Simulation summary

Compound; Space group; Functional; Result
La₂Zn₃AlGe₄; P4̄m2; DFT-r2SCAN; "interband ε_2 at 0.5 eV 43; interband ε_2 at 0.75 eV 35; interband ε_2 at 1 eV 31; interband ε_2 at 1.25 eV 33; interband ε_2 at 1.5 eV 27; interband ε_2 at 2 eV 28"
Y₂MgFe₂; P4/mbm; DFT-r2SCAN; "interband ε_2 at 3 eV 11; interband ε_2 at 5 eV 4.3"
Ba₃Mg₃Zn₈; Immm; DFT-r2SCAN; "interband ε_2 at 0.5 eV 108; interband ε_2 at 0.75 eV 69; interband ε_2 at 1 eV 41; interband ε_2 at 1.25 eV 37; interband ε_2 at 1.5 eV 28; interband ε_2 at 2 eV 17"
HfPt₅Ge; P4/mmm; DFT-r2SCAN; "interband ε_2 at 3 eV 22; interband ε_2 at 5 eV 9.9"
YPt₇P₂; I4/mmm; DFT-r2SCAN; "interband ε_2 at 3 eV 17; interband ε_2 at 5 eV 9.7"
CaPtP; I4₁md; DFT-r2SCAN; "interband ε_2 at 3 eV 7.2; interband ε_2 at 5 eV 4.5"
La2Pd6AuB; C2/m; DFT-r2SCAN; "interband ε_2 at 0.5 eV 69; interband ε_2 at 0.75 eV 43; interband ε_2 at 1 eV 26; interband ε_2 at 1.25 eV 23; interband ε_2 at 1.5 eV 24; interband ε_2 at 2 eV 16"
Y₆GaS₄; Cmcm; DFT-r2SCAN; "interband ε_2 at 0.5 eV 68; interband ε_2 at 0.75 eV 37; interband ε_2 at 1 eV 27; interband ε_2 at 1.25 eV 22; interband ε_2 at 1.5 eV 16; interband ε_2 at 2 eV 11"
TlLaO; P4/nmm; DFT-r2SCAN; "interband ε_2 at 0.5 eV 24; interband ε_2 at 0.75 eV 11; interband ε_2 at 1 eV 3.7; interband ε_2 at 1.25 eV 7.0; interband ε_2 at 1.5 eV 20; interband ε_2 at 2 eV 16"
TaNb₅Mo₆; Immm; DFT-r2SCAN; "interband ε_2 at 0.5 eV 50; interband ε_2 at 0.75 eV 33; interband ε_2 at 1 eV 28; interband ε_2 at 1.25 eV 28; interband ε_2 at 1.5 eV 26; interband ε_2 at 2 eV 19"
HfZr₂N₃; P3̄m1; DFT-r2SCAN; "interband ε_2 at 3 eV 0.76; interband ε_2 at 5 eV 3.1"
SrLa₃O₄Se₃; Amm2; DFT-r2SCAN; "interband ε_2 at 0.5 eV 0.14; interband ε_2 at 0.75 eV 0.22; interband ε_2 at 1 eV 4.8; interband ε_2 at 1.25 eV 11; interband ε_2 at 1.5 eV 4.8; interband ε_2 at 2 eV 2.2"
Ra₂EuTeO₆; Fm3̄m; DFT-r2SCAN; "interband ε_2 at 0.5 eV 9.2; interband ε_2 at 0.75 eV 6.7; interband ε_2 at 1 eV 2.7; interband ε_2 at 1.25 eV 0.38; interband ε_2 at 1.5 eV 0.03; interband ε_2 at 2 eV 0.00"
Sr₂MgSn; Fm3̄m; DFT-r2SCAN; "interband ε_2 at 0.5 eV 50; interband ε_2 at 0.75 eV 23; interband ε_2 at 1 eV 20; interband ε_2 at 1.25 eV 27; interband ε_2 at 1.5 eV 20; interband ε_2 at 2 eV 17"
Pt₃Sn₄; R3̄m; DFT-r2SCAN; "interband ε_2 at 3 eV 17; interband ε_2 at 5 eV 7.6"
LaYSbO₂; I4mm; DFT-r2SCAN; "interband ε_2 at 3 eV 1.4; interband ε_2 at 5 eV 5.5"
Mg₂Pd₅P; Pbam; DFT-r2SCAN; "interband ε_2 at 0.5 eV 45; interband ε_2 at 0.75 eV 47; interband ε_2 at 1 eV 40; interband ε_2 at 1.25 eV 28; interband ε_2 at 1.5 eV 27; interband ε_2 at 2 eV 21"
CoNi₅; Cmmm; DFT-r2SCAN; "interband ε_2 at 0.5 eV 68; interband ε_2 at 0.75 eV 45; interband ε_2 at 1 eV 31; interband ε_2 at 1.25 eV 29; interband ε_2 at 1.5 eV 28; interband ε_2 at 2 eV 23"
NbRu5Si4; P4/mmm; DFT-r2SCAN; "interband ε_2 at 3 eV 19; interband ε_2 at 5 eV 10"
Ca₂Cu₃ZnSi₄; P4̄m2; DFT-r2SCAN; "interband ε_2 at 0.5 eV 37; interband ε_2 at 0.75 eV 28; interband ε_2 at 1 eV 19; interband ε_2 at 1.25 eV 14; interband ε_2 at 1.5 eV 11; interband ε_2 at 2 eV 13"
Ti₂Pd₅; C2/c; DFT-r2SCAN; "interband ε_2 at 0.5 eV 84; interband ε_2 at 0.75 eV 57; interband ε_2 at 1 eV 36; interband ε_2 at 1.25 eV 29; interband ε_2 at 1.5 eV 27; interband ε_2 at 2 eV 25"
ordered CaPd₂As₁.₅P₀.₅; P4̄m2; DFT-r2SCAN; "interband ε_2 at 0.5 eV 60; interband ε_2 at 0.75 eV 54; interband ε_2 at 1 eV 36; interband ε_2 at 1.25 eV 31; interband ε_2 at 1.5 eV 22; interband ε_2 at 2 eV 8.6"
VRhZn; P4/nmm; DFT-r2SCAN; "interband ε_2 at 0.5 eV 38; interband ε_2 at 0.75 eV 40; interband ε_2 at 1 eV 50; interband ε_2 at 1.25 eV 48; interband ε_2 at 1.5 eV 42; interband ε_2 at 2 eV 35"
Zr₂ZnAl; P4/mmm; DFT-r2SCAN; "interband ε_2 at 3 eV 14; interband ε_2 at 5 eV 8.5"
Fe₄Ni₃Si; Immm; DFT-r2SCAN; "interband ε_2 at 3 eV 14; interband ε_2 at 5 eV 6.5"
Ac₄RhPtBr₂; P2/m; r2SCAN+rVV10; "interband ε_2 at 0.5 eV 19; interband ε_2 at 0.75 eV 20; interband ε_2 at 1 eV 20; interband ε_2 at 1.25 eV 14; interband ε_2 at 1.5 eV 8.9; interband ε_2 at 2 eV 8.5"
Ba₂Sr₃Zn₂; Cmmm; DFT-r2SCAN; "interband ε_2 at 3 eV 4.4; interband ε_2 at 5 eV 2.4"
LaRhCuSn₂; P4/nmm; DFT-r2SCAN; "interband ε_2 at 0.5 eV 45; interband ε_2 at 0.75 eV 27; interband ε_2 at 1 eV 27; interband ε_2 at 1.25 eV 26; interband ε_2 at 1.5 eV 28; interband ε_2 at 2 eV 20"
Mg₈PdCu₂; Immm; DFT-r2SCAN; "interband ε_2 at 0.5 eV 115; interband ε_2 at 0.75 eV 56; interband ε_2 at 1 eV 29; interband ε_2 at 1.25 eV 17; interband ε_2 at 1.5 eV 14; interband ε_2 at 2 eV 24"
ordered Pd₇In₀.₅Ga₀.₅; P4/mmm; DFT-r2SCAN; "interband ε_2 at 0.5 eV 88; interband ε_2 at 0.75 eV 67; interband ε_2 at 1 eV 46; interband ε_2 at 1.25 eV 34; interband ε_2 at 1.5 eV 28; interband ε_2 at 2 eV 18"
La₁₂Rh₆In; Im3̄; DFT-r2SCAN; "interband ε_2 at 3 eV 13; interband ε_2 at 5 eV 6.8"
PtAuSb₄; P2₁/c; DFT-r2SCAN; "interband ε_2 at 3 eV 22; interband ε_2 at 5 eV 6.7"